DFT results

With vdW-DF3-opt1, we obtain for an Al dopant on a Sn site (Al_Sn) (site 1 of 3) in orthorhombic intermetallic Sr2Cu3ZnSn4 (C222) (1 in 12) a mean density of states in a window of roughly ±0.4 eV centred on E_F of 0.363 states/eV per atom.
With DFT-HSE06, we obtain for trigonal AlBNSb (P3m1) a mean density of states in a window of roughly ±0.4 eV centred on E_F of 0.050 states/eV per atom.
Calculations on an Al dopant on a vanadium site (Al_V) (6-fold site) in trigonal Mo2V2STe7 (P3m1) (1 in 6) with r2SCAN+rVV10 yield a mean density of states in a window of roughly ±0.4 eV centred on E_F of 0.499 states/eV per atom, a spin polarization ratio near the Fermi energy of 26.03 %, a total spin moment per cell of 6.782 μ_B and a largest local spin magnetic moment μ_spin of 1.780 μ_B.
With DFT-PBEsol, we obtain for LaPt2AlSi (P4/nmm) a mean density of states in a window of roughly ±0.4 eV centred on E_F of 0.682 states/eV per atom.
With vdW-DF2, we obtain for MgY4Rh5 (P4/mmm) a mean density of states in a window of roughly ±0.4 eV centred on E_F of 0.459 states/eV per atom.
With DFT-PBEsol, we obtain for a neutral Y antisite on the Al site (Y_Al) (11-fold site) in tetragonal intermetallic YRhAl5 (P4/mmm) (56-atom cell) (remark: doubtful) a mean density of states in a window of roughly ±0.4 eV centred on E_F of 0.283 states/eV per atom.
With DFT-r2SCAN, we obtain for Br substituting for Te (site 1 of 2) in Sc4SnSbTe2 (P2/m) (12.5% Br) a mean density of states in a window of roughly ±0.4 eV centred on E_F of 0.412 states/eV per atom.
With HISS, we obtain for rhombohedral ruthenium telluride (Ru2Te3) (R-3) a mean density of states in a window of roughly ±0.4 eV centred on E_F of 0.321 states/eV per atom.
Calculations on Ni substituting for Pt (10-fold site) in MoPt2Si3 (Pmc21) (1 in 8) with HISS yield a mean density of states in a window of roughly ±0.4 eV centred on E_F of 0.151 states/eV per atom.
Calculations on a neutral Au antisite on the Pd site (Au_Pd) (next to 10 Au and 2 Pd) in monoclinic intermetallic Pd3Au7 (C2/m) (30-atom cell) with HISS yield a mean density of states in a window of roughly ±0.4 eV centred on E_F of 0.234 states/eV per atom.
Calculations on La2RuPt3P4 (P-4m2) with DFT-r2SCAN yield a mean density of states in a window of roughly ±0.4 eV centred on E_F of 0.443 states/eV per atom.
With r2SCAN+D3(BJ), we obtain for a neutral Ge interstitial (Ge_i) in rhombohedral La8GeSe4S3 (R-3m) (32-atom cell) a mean density of states in a window of roughly ±0.4 eV centred on E_F of 0.444 states/eV per atom.
With BEEF-vdW, we obtain for a Co dopant on an Al site (Co_Al) (6-fold site) in rhombohedral intermetallic Nb6Al7 (R-3m) (1 in 28) a mean density of states in a window of roughly ±0.4 eV centred on E_F of 0.587 states/eV per atom.
Calculations on Si substituting for Ga (14-fold site) in ScCoGa3 (Pm-3m) (1 in 18) with HISS yield a mean density of states in a window of roughly ±0.4 eV centred on E_F of 0.282 states/eV per atom.
With DFT (LDA), we obtain for a Pt dopant on a Mn site (Pt_Mn) in orthorhombic intermetallic MnAl6 (Cmcm) (1 in 6) a mean density of states in a window of roughly ±0.4 eV centred on E_F of 0.315 states/eV per atom.
With DFT-PBEsol, we obtain for a Pb dopant on an Al site (Pb_Al) (site 2 of 3) in orthorhombic intermetallic La2PtCu3Al4 (C222) (1 in 12) a mean density of states in a window of roughly ±0.4 eV centred on E_F of 0.621 states/eV per atom.